First-principles data

Co3PdMn4 (space group Im-3m); HSE06 hybrid DFT; theoretical E_g 0.0 eV
baddeleyite-type hafnium(IV) oxide; HISS+SOC; theoretical E_g 6.5 eV; vs experimental value: band gap 5.8 eV (monoclinic)
Cs2TeCl4Br2 (space group I4/mmm); HISS; theoretical E_g 3.3 eV
Cs2Rb2BeAsP (space group R3m), (0001)-plane biaxial strain: +2.25%, cell clamped out of plane; r2SCAN meta-GGA; theoretical E_g 1.0 eV
Hf6NiGe2 (space group P-62m), +0.5% uniaxial deformation along [0001]; HSE06 hybrid DFT; theoretical E_g 0.0 eV
MgCd4O5 (space group I4/m), +2% (100) biaxial strain; vdW-DF (remark: doubtful: the gap is so narrow that the bands may be crossed or inverted); theoretical E_g 0.1 eV
Ta4Nb3 (space group P6/mmm), -2.4% (0001) biaxial strain; SCAN; theoretical E_g 0.0 eV
In5GaAs6 (space group P31m), on the lattice of In5GaP6; DFT (PBEsol); theoretical E_g 0.3 eV
KNaO (space group P4/nmm); OFR2; theoretical E_g 2.5 eV
Ti2NbIr9 (space group P-3m1); DFT-LDA; theoretical E_g 0.0 eV
PtAl7 (space group Fm-3m); vdW-DF3-opt1; theoretical E_g 0.0 eV
Mg4ZnSe5 (space group R3m); DD-RSH-CAM+SOC; theoretical E_g 3.7 eV